First-principles data

HSE predicts that magnesium incorporated on the aluminum sublattice complexed with fluorine incorporated on the oxygen sublattice (MgAl–FO) in theta-alumina (q = +1, S = 1/2, O site (3 Al neighbors, d_avg = 1.83 Å) and Al site (6 O neighbors, d_avg = 1.93 Å), point group ~C1) (remark: HSE06, which gave the structure, may spread the hole too far) has a total spin population on the Al atoms of -0.01 electrons, a total spin population on the F atoms of 0.00 electrons, a total spin population on the Mg atoms of 0.00 electrons and a total spin population on the O atoms of 1.02 electrons. HSE predicts that Ga on Al's site next to Li on Al's site in wurtzite AlN (space group P63mc) (charge 0, spin 1, about Cs symmetry) has a total spin population on the Al atoms of 0.00 electrons, a total spin population on the Ga atoms of -0.01 electrons, a total spin population on the Li atoms of 0.06 electrons and a total spin population on the N atoms of 1.95 electrons.